* monoclinic NaAlSeS [Cc, monoclinic]: r2SCAN nearest neighbours (Al–S) 2.25 Å, nearest neighbours (Al–Se) 2.39 Å, nearest neighbours (Na–S) 2.78 Å
* Ba3Pt4Zn4 [I-43m]: r2SCAN nearest neighbours (Pt–Zn) 2.53 Å, nearest neighbours (Ba–Pt) 3.27 Å
* orthorhombic PmTbS3 [Pnma, orthorhombic]: r2SCAN nearest neighbours (Tb–S) 2.75 Å, nearest neighbours (Pm–S) 2.80 Å
* Ag3Sn4Te8 [C2/m]: r2SCAN+rVV10 nearest neighbours (Ag–Te) 2.94 Å, nearest neighbours (Sn–Te) 2.96 Å